{"formula": "NdAlBi2", "sg": "I4122", "xc": "r2SCAN", "mean atomic volume [A^3/atom]": 29.1}
{"formula": "tetragonal titanium chromium germanide (TiCrGe)", "sg": "No. 129", "xc": "r2SCAN", "net magnetic moment μ [Bohr magnetons per atom]": 0.00}